Relaxed structures from a DFT study of a Ga vacancy near the interface of HfO2 on GaAs(110)

They can include metastable forms and reference structures, such as a clean host or a free molecule. Learned potentials proposed many of the starting structures, and made any amorphous part.

A periodic cell (As96Ga95H8Hf78O156, net moment 1 μB), relaxed in HSE06:
433
Lattice="11.3358 12.0234 0 -11.3358 12.0234 0 -0.0142 0.5917 27.5038" pbc="T T T"
Ga -3.116 14.284 0.106
Ga 8.204 14.285 0.119
As -10.087 12.142 0.296
As 1.277 12.134 0.31
As -4.407 16.393 0.276
As 6.883 16.381 0.278
Ga -8.524 14.108 0.443
Ga 2.844 14.072 0.423
As 1.321 16.059 0.425
As 1.281 4.066 0.483
Ga -2.701 10.348 0.47
Ga 8.705 10.377 0.47
As -4.006 8.266 0.642
As 7.357 8.314 0.635
Ga -8.677 10.164 0.57
Ga -2.812 18.188 0.629
Ga -2.807 6.089 0.744
Ga 2.647 10.13 0.679
As 1.295 20.106 0.713
Ga 2.625 18.046 0.796
Ga 2.508 6.098 0.927
As 1.137 8.223 1.41
As -1.539 2.158 2.188
Ga -5.513 12.213 2.183
Ga 5.903 12.245 2.181
As -1.523 14.204 2.183
As 4.409 10.292 2.343
Ga 0.013 0.234 2.394
As -7.029 10.239 2.366
Ga 0.025 12.261 2.382
As -7.047 14.147 2.411
As 4.301 14.136 2.403
Ga -5.664 16.18 2.385
Ga 5.649 16.186 2.399
Ga -0.177 4.157 2.462
As 4.365 6.201 2.464
As -1.26 6.328 2.538
Ga -5.631 8.238 2.491
Ga 5.723 8.246 2.491
As -1.361 10.267 2.484
Ga -0.023 16.108 2.455
As 4.319 18.23 2.494
As -1.369 22.271 2.546
As -1.372 18.161 2.562
Ga -0.078 20.225 2.7
As 1.498 8.221 4.002
As 1.445 4.168 4.35
Ga 2.917 10.24 4.297
As -4.241 12.176 4.306
As 7.094 12.195 4.346
Ga -2.82 14.172 4.289
Ga 8.513 14.181 4.297
Ga -2.825 6.106 4.36
Ga 2.874 6.188 4.396
Ga -8.467 10.248 4.395
Ga -2.827 10.171 4.439
As -9.905 12.242 4.415
As 1.452 12.227 4.394
Ga -8.438 14.206 4.431
Ga 2.924 14.179 4.429
As -4.254 16.167 4.4
As 1.471 16.175 4.399
As 7.068 16.16 4.396
As -4.22 8.156 4.473
As 7.122 8.192 4.485
Ga 8.507 10.22 4.499
Ga -2.855 18.171 4.5
Ga 2.861 18.209 4.477
As 1.476 20.235 4.549
Ga -0.04 8.171 6.215
As -1.397 2.19 6.322
Ga -5.633 12.189 6.34
Ga 5.676 12.185 6.342
As -1.401 14.201 6.317
Ga 0.022 0.193 6.441
Ga 0.053 4.179 6.361
As -1.416 6.153 6.372
As 4.258 6.197 6.431
Ga -5.653 8.199 6.444
As -7.074 10.206 6.416
As -1.385 10.204 6.412
As 4.234 10.19 6.379
Ga 0.038 12.21 6.411
As -7.058 14.185 6.449
Ga -5.668 16.197 6.412
Ga 0.034 16.195 6.387
Ga 5.688 16.189 6.423
Ga 5.673 8.202 6.451
As 4.275 14.189 6.461
As -1.392 18.2 6.46
As 4.283 18.204 6.474
Ga 0.022 20.216 6.523
As -1.383 22.225 6.482
As 1.418 8.178 8.285
As -4.206 12.179 8.334
As 7.106 12.181 8.341
Ga -2.82 14.209 8.331
Ga 8.517 14.203 8.329
As 1.465 4.183 8.361
Ga -2.807 6.194 8.408
Ga 2.856 6.198 8.443
As -4.233 8.201 8.444
Ga -8.492 10.213 8.435
Ga 2.819 10.197 8.39
As -4.254 16.208 8.424
As 1.462 16.211 8.376
As 7.102 16.208 8.425
Ga -2.827 18.211 8.45
As 7.093 8.205 8.453
Ga -2.776 10.174 8.456
Ga 8.543 10.189 8.488
As -9.922 12.203 8.479
As 1.407 12.202 8.463
Ga -8.48 14.184 8.455
Ga 2.847 14.184 8.457
Ga 2.875 18.213 8.487
As 1.453 20.208 8.507
As -1.361 2.2 10.316
Ga 0.068 4.193 10.346
Ga -5.643 12.184 10.322
Ga 5.665 12.183 10.318
As -1.363 14.238 10.318
As -1.397 6.172 10.409
Ga 0.057 8.143 10.393
Ga -5.674 8.236 10.436
Ga 5.645 8.238 10.435
As 4.18 10.211 10.429
Ga -5.712 16.206 10.42
Ga 0.066 16.229 10.361
Ga 5.643 16.204 10.423
As -1.407 18.202 10.447
As 4.25 6.218 10.479
As -7.126 10.219 10.46
As -1.33 10.163 10.468
Ga 0.022 12.216 10.518
As -7.086 14.174 10.469
As 4.244 14.182 10.471
As 4.271 18.234 10.514
Ga 0.057 20.17 10.525
As -1.342 22.186 10.503
Ga 0.026 24.23 10.534
As -4.039 12.182 12.189
As 7.269 12.179 12.191
Ga -2.842 14.311 12.24
Ga 8.493 14.295 12.233
As 1.526 4.171 12.317
Ga -2.935 6.218 12.332
As 1.529 16.2 12.328
As -4.299 8.232 12.44
As 7.015 8.234 12.447
As -4.32 16.225 12.432
As 7.038 16.221 12.427
Ga -2.956 18.242 12.353
As 1.437 8.117 12.485
Ga -2.745 10.116 12.477
Ga 8.568 10.121 12.492
Ga -8.585 10.211 12.493
Ga 2.729 10.208 12.465
Ga 2.964 6.157 12.607
As -9.967 12.231 12.636
As 1.361 12.237 12.623
Ga -8.422 14.153 12.57
Ga 2.913 14.156 12.573
Ga 2.981 18.172 12.645
As 1.46 20.142 12.568
Ga -5.638 12.098 13.925
Ga 5.673 12.098 13.928
Ga -0.005 4.492 14.143
As -1.323 2.338 14.186
As -1.318 14.371 14.195
Ga -0.004 16.53 14.151
As -1.66 6.241 14.391
Ga -0.153 8.197 14.389
As -7.162 10.236 14.409
As 4.138 10.237 14.395
As -1.668 18.271 14.405
Ga -0.152 20.223 14.42
Ga -5.674 8.247 14.5
Ga 5.626 8.249 14.498
As -6.98 14.078 14.549
Ga -5.657 16.194 14.529
Ga 5.705 16.185 14.524
Ga -0.207 12.238 14.623
Ga 11.132 12.239 14.626
As 4.35 14.087 14.558
As 4.262 6.193 14.729
As -1.53 10.195 14.671
As 4.307 18.209 14.75
As -1.536 22.224 14.678
H -2.364 14.429 15.289
H 8.971 14.425 15.283
O 1.148 17.086 15.445
O 1.126 5.026 15.463
O -4.848 11.706 15.603
O 6.458 11.679 15.607
H -4.71 8.462 15.715
H 6.585 8.459 15.718
O -4.335 16.168 15.973
O 7.022 16.156 15.969
O 0.403 8.024 16.305
O 0.399 20.049 16.32
O 0.09 0.757 16.519
O 0.081 12.763 16.518
Hf 4.363 11.943 16.614
Hf -6.964 11.964 16.615
Hf -3.001 5.622 16.736
Hf -3.02 17.65 16.736
Hf 1.578 6.263 16.816
Hf 1.569 18.291 16.833
O -2.663 7.891 17.216
O -2.684 19.928 17.218
O -2.263 3.828 17.306
Hf -1.09 9.066 17.341
O -2.286 15.852 17.311
Hf -1.106 21.1 17.328
O -4.794 6.303 17.449
Hf -4.104 11.623 17.39
Hf 7.222 11.622 17.39
O -4.813 18.341 17.449
O -8.597 10.79 17.485
O 2.725 10.772 17.492
O -5.474 13.235 17.477
O 3.082 13.232 17.476
O 5.86 13.231 17.468
O -8.249 13.252 17.477
Hf -0.939 2.344 17.646
Hf -0.954 14.366 17.65
Hf -4.415 14.907 17.64
Hf 6.923 14.901 17.632
O 3.244 19.53 17.636
O 2.904 4.933 17.706
O 3.242 7.505 17.651
O -2.802 13.347 17.705
O 8.535 13.344 17.705
O 2.897 16.957 17.715
O -5.965 10.535 17.765
O 5.358 10.529 17.783
O -2.359 10.661 17.809
O 8.969 10.667 17.816
O -6.238 15.826 17.891
O 5.095 15.818 17.873
Hf 4.638 5.957 18.042
Hf 4.642 17.98 18.016
O 0.276 5.591 18.088
Hf -10.03 12.229 18.069
Hf 1.297 12.22 18.068
O 0.248 17.585 18.071
O 1.085 2.495 18.224
O 1.082 14.497 18.216
Hf -8.13 15.073 18.41
Hf 3.21 15.061 18.395
Hf -7.628 9.323 18.471
Hf 3.692 9.317 18.492
O -2.6 5.956 18.744
O 0.042 10.437 18.706
O -2.618 17.989 18.741
O 0.056 22.474 18.675
Hf -3.9 7.572 18.933
Hf -3.914 19.6 18.937
O -0.513 0.966 19.139
O -0.724 7.962 19.093
O -0.518 12.974 19.135
O -0.708 19.986 19.058
O -6.049 7.762 19.231
O 5.274 7.766 19.258
O -4.07 11.796 19.496
O 7.256 11.797 19.494
Hf -1.998 11.701 19.6
Hf 9.332 11.725 19.591
Hf -0.79 17.979 19.65
O -0.912 3.496 19.69
Hf -0.779 5.946 19.665
O -4.183 15.251 19.685
O 7.154 15.256 19.669
O -0.924 15.49 19.675
O 2.139 9.094 19.896
O -3.659 9.283 19.881
O 7.67 9.28 19.886
O 2.154 21.127 19.86
O -9.392 12.737 19.996
O 1.937 12.713 20.001
O -6.43 17.272 20.015
O 4.903 17.268 19.998
O 2.25 3.793 20.078
O -6.996 14.197 20.07
O 4.334 14.181 20.062
O 2.247 15.785 20.058
O -7.115 10.364 20.213
O 4.206 10.358 20.231
Hf 0.722 2.445 20.449
Hf 0.149 9.171 20.411
Hf 0.718 14.447 20.436
Hf 0.162 21.206 20.369
Hf -5.052 10.492 20.658
Hf 6.275 10.491 20.652
O -4.081 6.83 20.833
O -4.089 18.851 20.841
Hf -2.562 3.413 20.937
Hf -2.554 15.414 20.941
O -2.387 13.275 20.989
O 8.941 13.293 20.976
Hf -5.809 15.499 21
Hf 5.524 15.491 20.983
O 0.67 18.414 21.049
O 0.658 6.402 21.098
O -1.223 10.615 21.111
O -1.217 22.642 21.08
O -1.937 5.305 21.247
O -1.932 17.311 21.231
Hf 5.258 6.824 21.275
Hf -7.844 12.644 21.264
Hf 3.486 12.632 21.27
Hf 5.265 18.848 21.253
O 3.287 7.085 21.491
O 3.291 19.105 21.452
Hf 2.258 5.185 21.618
O -5.913 12.115 21.622
O 5.423 12.114 21.616
Hf 2.273 17.201 21.565
O -1.282 8.072 21.742
Hf -8.214 9.179 21.738
O -1.282 20.082 21.681
Hf 3.112 9.181 21.763
O -6.048 8.841 21.886
O 5.274 8.841 21.918
O 0.169 1.309 22.091
O 0.895 3.715 22.143
O 0.164 13.322 22.095
O 0.885 15.733 22.112
O -4.107 16.354 22.135
O 7.212 16.359 22.123
O 1.14 20.954 22.222
O 1.131 8.941 22.282
O 7.518 10.841 22.348
O -7.226 16.322 22.296
O 4.094 16.289 22.259
O -3.804 10.858 22.358
Hf -3.17 6.269 22.598
O -8.282 11.076 22.561
O 3.091 11.071 22.588
O -8.442 13.914 22.611
O 2.865 13.893 22.619
Hf -3.155 18.28 22.588
O -5.412 14.347 22.733
O 5.917 14.339 22.72
Hf -2.134 21.611 22.741
Hf -2.151 9.595 22.779
O -2.024 3 22.859
Hf -1.656 12.913 22.883
Hf 9.675 12.937 22.868
O -2.008 15.008 22.869
Hf 0.191 7.261 23.122
Hf 0.203 19.282 23.059
O -5.464 6.516 23.176
O -5.452 18.539 23.195
O 1.775 5.93 23.444
O -3.598 8.276 23.36
Hf -5.083 12.282 23.417
Hf 6.261 12.272 23.407
O 1.78 17.921 23.382
O -3.579 20.292 23.362
O -1.359 6.075 23.647
O -1.344 18.092 23.622
Hf 0.931 14.472 23.736
Hf 0.951 2.423 23.763
O -1.274 11.141 23.818
O -1.305 23.179 23.791
Hf 5.834 8.648 23.926
Hf -5.545 8.652 23.921
O -7.812 8.854 23.945
O 3.495 8.888 23.992
O -3.42 13.16 24.049
O 7.911 13.162 24.035
Hf -7.12 15.075 24.003
Hf 4.214 15.054 23.98
Hf -3.731 15.205 24.021
Hf 7.591 15.206 24.019
O -1.07 20.637 24.176
O -1.108 8.619 24.264
O -5.804 10.611 24.305
O 5.566 10.598 24.333
O -3.538 5.32 24.485
O -6.751 12.983 24.497
O 4.594 12.963 24.495
O -3.513 17.346 24.487
O -0.619 1.452 24.616
Hf 3.467 11.336 24.597
Hf -7.924 11.378 24.559
O -0.593 13.456 24.637
O 1.715 12.276 24.703
O -9.615 12.446 24.668
O 2.408 15.226 24.849
O 3.997 17.051 24.795
O 2.415 3.241 24.855
O 0.178 4.237 24.923
O 3.989 5.077 24.891
O 0.178 16.257 24.88
O -5.415 15.578 25.017
O 5.913 15.557 25.017
Hf -5.514 17.709 25.217
Hf 5.808 17.7 25.206
O 0.887 19.31 25.161
O 0.848 7.288 25.262
Hf 2.029 17.278 25.291
O 0.965 21.904 25.332
Hf -1.539 5.082 25.399
Hf 2 5.258 25.366
Hf -1.521 17.12 25.379
Hf -0.028 23.698 25.4
Hf -0.041 11.668 25.465
O -5.681 7.616 25.557
O 5.63 7.624 25.568
Hf 2.565 8.541 25.706
O 0.915 9.785 25.717
Hf 2.552 20.565 25.678
O -2.535 3.366 25.785
O -2.512 15.395 25.783
Hf -0.596 20.604 26.082
Hf -0.698 8.555 26.152
O -7.919 10.319 26.312
O 3.399 10.279 26.385
O 3.103 18.789 26.417
O -1.618 6.734 26.601
O 3.024 6.836 26.57
O -1.423 10.431 26.582
O -1.588 18.813 26.563
O -1.318 22.458 26.591
H -7.47 14.684 26.794
H 3.898 14.655 26.775
H 6.439 8.853 26.948
H -4.935 8.833 26.963
As -4.326 12.74 27.497
As 7.048 12.725 27.477

A periodic cell (As96Ga95H8Hf78O156, charge -1), relaxed in HSE06:
433
Lattice="11.3358 12.0234 0 -11.3358 12.0234 0 -0.0142 0.5917 27.5038" pbc="T T T"
As -4.266 12.126 0.022
Ga -3.122 14.29 0.108
Ga 8.213 14.294 0.129
As -10.088 12.137 0.302
As 1.276 12.129 0.294
As -4.429 16.391 0.287
As 6.934 16.413 0.296
As 1.294 4.062 0.448
Ga -8.527 14.105 0.437
Ga 2.845 14.065 0.426
As 1.336 16.061 0.437
Ga -2.629 10.333 0.482
Ga 8.693 10.373 0.478
As -3.973 8.276 0.65
Ga 2.638 10.106 0.58
Ga -8.678 10.162 0.572
Ga -2.829 18.186 0.631
As 7.338 8.314 0.659
As 1.294 20.104 0.72
Ga -2.736 6.128 0.75
Ga 2.55 6.093 0.81
As 1.209 8.127 0.845
Ga 2.634 18.05 0.802
As -1.52 2.188 2.192
Ga -5.498 12.208 2.197
Ga 5.851 12.205 2.188
As -1.516 14.196 2.187
Ga 0.013 0.244 2.398
Ga -0.137 4.195 2.449
As -7.022 10.236 2.367
As 4.319 10.246 2.353
Ga 0.043 12.248 2.381
As -7.043 14.142 2.413
As 4.307 14.142 2.407
Ga -5.69 16.199 2.402
Ga 5.675 16.191 2.403
As 4.305 6.205 2.476
Ga -5.61 8.244 2.493
Ga 5.687 8.232 2.504
As -1.334 10.25 2.533
Ga -0.021 16.107 2.457
As 4.335 18.234 2.496
As -1.188 6.393 2.565
As -1.378 18.16 2.562
As -1.373 22.278 2.553
Ga -0.083 20.226 2.701
As -4.228 12.168 4.326
As 7.08 12.188 4.343
Ga -2.818 14.173 4.292
Ga 8.51 14.179 4.29
As 1.44 4.149 4.37
Ga -2.777 6.124 4.37
Ga 2.832 6.178 4.443
As 1.457 8.213 4.449
Ga -8.463 10.243 4.395
Ga 2.864 10.236 4.354
As -9.903 12.237 4.421
As 1.443 12.243 4.415
Ga -8.431 14.196 4.436
Ga 2.93 14.186 4.434
As -4.26 16.166 4.407
As 1.473 16.179 4.404
As 7.093 16.178 4.405
As -4.208 8.155 4.484
As 7.107 8.19 4.491
Ga -2.806 10.162 4.481
Ga 8.497 10.216 4.5
Ga -2.863 18.171 4.501
Ga 2.869 18.211 4.475
As 1.476 20.233 4.55
As -1.406 2.184 6.326
As -1.405 14.203 6.327
Ga 0.02 0.191 6.444
Ga 0.037 4.181 6.377
As -1.414 6.166 6.427
Ga 0.003 8.169 6.436
As -7.07 10.202 6.419
As 4.239 10.195 6.41
Ga -5.628 12.186 6.352
Ga 0.025 12.205 6.434
Ga 5.683 12.189 6.354
Ga -5.661 16.19 6.429
Ga 0.034 16.195 6.39
Ga 5.702 16.195 6.427
As 4.264 6.185 6.46
Ga -5.644 8.197 6.454
Ga 5.667 8.198 6.464
As -1.383 10.192 6.476
As -7.056 14.181 6.459
As 4.283 14.195 6.466
As -1.395 18.201 6.461
As 4.288 18.205 6.478
Ga 0.022 20.215 6.524
As -1.387 22.222 6.483
Ga -2.82 14.206 8.342
Ga 8.518 14.203 8.338
As 1.463 4.181 8.371
Ga -2.814 6.183 8.434
Ga -8.49 10.212 8.437
Ga 2.829 10.204 8.428
As -4.215 12.182 8.357
As 7.11 12.181 8.354
As -4.25 16.206 8.44
As 1.464 16.211 8.379
As 7.095 16.203 8.444
Ga 2.866 6.187 8.479
As -4.233 8.2 8.462
As 1.44 8.177 8.453
As 7.093 8.203 8.463
Ga -2.785 10.183 8.488
Ga 8.544 10.188 8.493
As -9.922 12.201 8.482
As 1.41 12.204 8.477
Ga -8.481 14.183 8.462
Ga 2.852 14.186 8.462
Ga -2.826 18.21 8.454
Ga 2.876 18.212 8.488
As 1.454 20.207 8.508
As -1.358 2.203 10.323
Ga -5.653 12.189 10.337
Ga 5.674 12.188 10.333
As -1.358 14.232 10.325
Ga 0.07 4.198 10.357
As -1.401 6.172 10.437
Ga -5.678 8.235 10.445
Ga 5.649 8.236 10.447
Ga -5.706 16.202 10.435
Ga 0.068 16.226 10.364
Ga 5.636 16.2 10.434
As -1.403 18.2 10.449
As 4.26 6.212 10.51
Ga 0.057 8.14 10.495
As -7.13 10.219 10.466
As -1.334 10.162 10.5
As 4.194 10.217 10.457
Ga 0.025 12.21 10.534
As -7.091 14.177 10.48
As 4.242 14.179 10.479
As 4.268 18.234 10.518
Ga 0.059 20.169 10.527
As -1.338 22.186 10.505
Ga 0.028 24.232 10.538
As -4.046 12.186 12.201
As 7.281 12.185 12.198
Ga -2.837 14.307 12.245
Ga 8.499 14.303 12.242
As 1.528 4.172 12.326
Ga -2.942 6.215 12.349
As 1.529 16.198 12.33
As -4.308 16.221 12.437
As 7.032 16.219 12.436
Ga -2.949 18.241 12.356
As -4.304 8.232 12.45
As 7.025 8.234 12.452
Ga -2.754 10.121 12.494
Ga 8.575 10.123 12.495
Ga -8.591 10.212 12.495
Ga 2.736 10.21 12.487
Ga 2.972 6.149 12.64
As 1.45 8.116 12.551
As -9.969 12.232 12.641
As 1.362 12.235 12.637
Ga -8.423 14.154 12.58
Ga 2.912 14.154 12.58
Ga 2.979 18.171 12.646
As 1.458 20.141 12.57
Ga -5.644 12.103 13.935
Ga 5.682 12.103 13.931
Ga -0.002 4.502 14.149
As -1.317 2.344 14.194
As -1.316 14.371 14.197
Ga -0.003 16.529 14.153
As -1.662 6.244 14.403
Ga -0.155 8.2 14.417
As -7.167 10.238 14.409
As 4.157 10.237 14.404
As -1.664 18.271 14.406
Ga -0.153 20.224 14.423
Ga -5.683 8.248 14.505
Ga 5.644 8.25 14.505
Ga -5.643 16.189 14.531
Ga 5.699 16.186 14.531
Ga -0.21 12.238 14.631
Ga 11.127 12.238 14.631
As -6.982 14.084 14.559
As 4.351 14.086 14.559
As 4.29 6.189 14.747
As -1.537 10.199 14.68
As 4.3 18.21 14.749
As -1.538 22.223 14.679
H -2.362 14.434 15.29
H 8.975 14.429 15.289
O 1.151 5.057 15.44
O 1.15 17.085 15.445
O -4.855 11.697 15.609
O 6.474 11.69 15.603
H -4.723 8.464 15.722
H 6.603 8.467 15.722
O -4.323 16.162 15.967
O 7.018 16.156 15.967
O 0.399 8.03 16.317
O 0.399 20.052 16.319
O 0.082 0.744 16.516
O 0.079 12.765 16.516
Hf 4.363 11.946 16.618
Hf -6.966 11.952 16.621
Hf -3.008 5.624 16.74
Hf -3.014 17.651 16.74
Hf 1.568 6.267 16.827
Hf 1.568 18.291 16.835
O -2.675 7.895 17.217
O -2.68 19.926 17.218
O -2.274 3.826 17.309
Hf -1.101 9.072 17.343
O -2.279 15.854 17.311
Hf -1.104 21.1 17.336
O -4.804 6.306 17.439
Hf -4.105 11.626 17.396
Hf 7.223 11.62 17.39
O -4.809 18.335 17.442
O -8.6 10.779 17.487
O 2.731 10.775 17.489
O -8.257 13.24 17.47
O -5.481 13.231 17.478
O 3.075 13.236 17.466
O 5.855 13.229 17.469
O 3.234 7.504 17.641
Hf -4.417 14.904 17.631
Hf 6.92 14.9 17.631
O 3.239 19.527 17.636
Hf -0.949 2.343 17.654
O 2.891 4.934 17.712
O 8.528 13.345 17.701
O -2.812 13.351 17.691
Hf -0.953 14.366 17.652
O 2.894 16.957 17.714
O -5.969 10.53 17.772
O 5.362 10.529 17.77
O -2.358 10.67 17.816
O 8.971 10.668 17.816
O -6.247 15.821 17.868
O 5.091 15.819 17.863
Hf 4.635 5.956 18.023
Hf 4.639 17.977 18.021
O 0.242 5.569 18.059
Hf -10.038 12.218 18.065
Hf 1.294 12.215 18.065
O 0.243 17.59 18.068
O 1.078 2.48 18.214
O 1.075 14.503 18.21
Hf -8.134 15.065 18.397
Hf 3.206 15.061 18.392
Hf -7.632 9.315 18.479
Hf 3.697 9.315 18.491
O -2.617 5.957 18.744
O 0.055 10.434 18.69
O -2.619 17.989 18.742
O 0.058 22.462 18.675
Hf -3.915 7.571 18.934
Hf -3.919 19.602 18.935
O -0.521 0.952 19.134
O -0.721 7.957 19.074
O -0.525 12.973 19.132
O -0.71 19.984 19.064
O -6.058 7.758 19.234
O 5.273 7.767 19.236
O -4.075 11.796 19.498
O 7.25 11.798 19.491
Hf -2.003 11.703 19.612
Hf 9.322 11.717 19.602
O -0.919 3.478 19.68
Hf -0.786 5.946 19.654
O -4.183 15.255 19.667
O 7.155 15.254 19.668
O -0.923 15.498 19.68
Hf -0.793 17.977 19.654
O 2.151 9.094 19.881
O -3.663 9.284 19.866
O 7.674 9.284 19.881
O 2.151 21.12 19.866
O -9.401 12.72 19.991
O 1.937 12.725 19.985
O -7 14.185 20.05
O 4.341 14.186 20.045
O -6.424 17.272 19.991
O 4.92 17.264 19.99
O 2.244 3.771 20.061
O 2.248 15.79 20.055
O -7.118 10.356 20.22
O 4.213 10.368 20.223
Hf 0.717 2.427 20.446
Hf 0.159 9.163 20.394
Hf 0.718 14.451 20.44
Hf 0.159 21.202 20.379
Hf -5.052 10.484 20.662
Hf 6.279 10.491 20.662
O -4.085 6.834 20.837
O -4.094 18.852 20.832
Hf -2.561 3.409 20.939
Hf -2.563 15.428 20.936
O -2.394 13.284 20.981
O 8.937 13.289 20.975
Hf -5.814 15.495 20.978
Hf 5.528 15.488 20.981
O 0.667 6.401 21.05
O -1.215 10.603 21.098
O 0.665 18.407 21.055
O -1.214 22.639 21.085
O -1.931 5.299 21.236
Hf 3.492 12.629 21.249
O -1.942 17.322 21.231
Hf 5.253 6.816 21.269
Hf -7.846 12.633 21.253
Hf 5.262 18.83 21.27
O 3.291 19.098 21.45
O 3.286 7.078 21.47
Hf 2.252 5.181 21.582
O -5.915 12.112 21.614
O 5.423 12.118 21.617
Hf 2.265 17.191 21.574
O -1.284 8.058 21.716
Hf -8.213 9.169 21.745
O -1.283 20.084 21.686
Hf 3.118 9.177 21.769
O -6.048 8.83 21.889
O 5.281 8.836 21.893
O 0.159 1.3 22.093
O 0.887 3.705 22.121
O 0.163 13.317 22.084
O 0.9 15.72 22.121
O -4.125 16.363 22.121
O 7.221 16.367 22.124
O 1.137 8.928 22.245
O 1.14 20.946 22.23
O 7.536 10.87 22.338
O -7.234 16.31 22.25
O 4.109 16.311 22.254
O -3.812 10.847 22.352
Hf -3.157 6.271 22.595
O -8.283 11.07 22.56
O 3.046 11.079 22.551
O -8.448 13.904 22.593
O 2.893 13.906 22.589
Hf -3.173 18.294 22.591
O -5.414 14.346 22.715
O 5.927 14.351 22.718
Hf -2.148 21.606 22.747
Hf -2.133 9.58 22.779
O -2.02 2.993 22.857
Hf -1.664 12.935 22.88
Hf 9.665 12.925 22.871
O -2.028 15.023 22.859
Hf 0.198 7.271 23.108
Hf 0.194 19.278 23.067
O -5.459 6.515 23.189
O -5.468 18.537 23.188
O -3.607 20.303 23.334
O 1.765 5.904 23.398
O -3.593 8.273 23.358
Hf -5.082 12.277 23.408
Hf 6.256 12.286 23.412
O 1.779 17.928 23.387
O -1.35 6.067 23.635
O -1.357 18.089 23.622
Hf 0.968 14.423 23.747
Hf 0.936 2.435 23.759
O -1.307 11.16 23.807
O -1.309 23.172 23.801
Hf -5.535 8.654 23.922
Hf 5.776 8.657 23.934
O -7.811 8.85 23.947
O 3.53 8.9 23.987
O -3.431 13.167 24.046
O 7.912 13.17 24.048
Hf -7.121 15.07 23.97
Hf 4.229 15.064 23.977
Hf -3.747 15.211 24.015
Hf 7.609 15.215 24.03
O -1.074 8.613 24.222
O -1.087 20.628 24.185
O -5.802 10.61 24.306
O 5.562 10.615 24.31
O -3.524 5.33 24.49
O -6.75 12.978 24.486
O 4.584 12.972 24.478
O -3.532 17.347 24.483
O -0.625 1.448 24.616
Hf 3.419 11.35 24.559
Hf -7.926 11.381 24.555
O -0.609 13.478 24.612
O -9.621 12.438 24.671
O 1.726 12.433 24.658
O 2.418 3.225 24.842
O 4.003 5.042 24.791
O 2.426 15.249 24.839
O 4.012 17.065 24.802
O 0.178 4.233 24.902
O 0.183 16.265 24.904
O -5.421 15.56 25.02
O 5.925 15.563 25.023
O 0.888 7.288 25.197
Hf -5.526 17.706 25.206
Hf 5.822 17.709 25.214
O 0.879 19.311 25.167
Hf 2.031 5.266 25.312
Hf 2.031 17.278 25.293
O 0.952 21.899 25.339
Hf -1.519 5.103 25.399
O 0.958 9.886 25.352
Hf -0.023 11.668 25.408
Hf -1.522 17.116 25.378
Hf -0.033 23.698 25.403
O -5.667 7.625 25.564
O 5.703 7.619 25.575
Hf 2.544 20.567 25.676
O -2.521 3.382 25.793
Hf 2.528 8.556 25.783
O -2.524 15.401 25.787
Hf -0.606 20.601 26.088
Hf -0.592 8.574 26.152
O -7.926 10.321 26.311
O 3.448 10.344 26.323
O 3.117 6.758 26.43
O 3.101 18.798 26.423
O -1.58 6.778 26.587
O -1.332 10.447 26.595
O -1.597 18.808 26.569
O -1.328 22.455 26.6
H -7.464 14.661 26.797
H 3.902 14.659 26.781
H -4.885 8.83 26.957
H 6.43 8.852 26.965
As 7.039 12.729 27.494
